Simulation summary

DFT (PBEsol) predicts that a 2D sheet of Re3S5Se (in the W3S5Se lattice) has a computed electronic band gap of 0.00 eV.
HSE06@PBE predicts that ZnCdS2 [P3m1] (+1% biaxial strain parallel to (10-10)) has a computed electronic band gap of 2.23 eV.
HSE06@PBE gives W3MoSe8 [P-6m2] a computed electronic band gap of 1.22 eV.
DFT-LDA predicts that Ga2B2N3P [Pmm2] has a computed electronic band gap of 1.04 eV.